[HSE06] Al2SrC2 (P-3m1, #164): calculated VBM–CBM gap = 1.1 eV
[r2SCAN] (010) TaAgCa2O6 surface (P21/m, #11): surface energy = 1.2 J/m2
[LAK] NbKN2 (P41212, #92): mass per unit volume = 3.53 g cm⁻³
[r2SCAN] PtK3F (Pm-3m, #221): hydrogenic donor binding energy = 33.31 meV, hydrogenic donor radius = 13.7 Å, effective static dielectric constant seen by a point charge = 16.5
[r²SCAN+rVV10] Sn3PbO8 (P2/m, #10): shear modulus = 83 GPa, Young's modulus E = 219 GPa
[r2SCAN] (10-1) MoWO6 surface (P21, #4): surface energy = 1.2 J/m2
[r2SCAN] Al2BeSi34C36 (Cm, #8): mass per unit volume = 3.19 g cm⁻³, ΔE vs. competing phases = 40 meV per atom, cohesive energy (E_coh) = 6.34 eV atom⁻¹
[r2SCAN] Mo4C3 (P63/mmc), no spin: formation enthalpy = -0.1 eV atom⁻¹
[r2SCAN] AlRhMg2 (P63/mmc, #194): magnetic moment per atom = 0.0 Bohr magnetons per atom
[r²SCAN+rVV10] (120) BSI surface (Pca21, #29): surface energy = 0.2 J/m2
[r2SCAN] Co4Fe5Si (R-3m, #166), dilute-limit Cu incorporation: solution energy of Cu = 0.53 eV, Cu dissolution enthalpy under solute-saturated conditions = 0.53 eV, misfit volume of Cu = 1.6 Å3, ΔH_sol(saturation) − ΔH_sol(elemental reference) = 0.00 eV
[HSE06] Hf7BiO16 (P1, #1): calculated VBM–CBM gap = 1.4 eV
[r²SCAN+rVV10] Ba4GeSiAs8 (I-4, #82): magnetic moment per atom = 0.0 Bohr magnetons per atom
[RPA on RPBE's orbitals, for r²SCAN's lowest face] AlRuLu2 (P4/mmm, #123): surface energy γ (RPA) = 1.37 J/m2
[r2SCAN] TlNb3O8 (Immm): mass per unit volume = 5.39 g cm⁻³, ΔE vs. competing phases = 14 meV per atom, cohesive energy (E_coh) = 6.33 eV atom⁻¹
[r²SCAN+rVV10] Rb4Bi2Si2O13C2 (C2, #5): electron effective mass = 1.03 m_0